Calculated properties

formula & space group & case & method & computed band gap with spin-orbit coupling [eV] & computed gap bowing [eV] \\
\hline
AgInS$_{0.5}$Se$_{1.5}$ & I$\bar{4}$2d & random substitutional alloy & HSE06 & 1.03 & 0.02 \\